Computed values

NiAu3In (space group I4mm, no. 107), (100)-plane biaxial strain: +2%, cell clamped out of plane by DFT (PBEsol) → theoretical band gap 0.00 eV
ordered SnSe0.75Te0.25, nanosheet by HSE12s → theoretical band gap 1.38 eV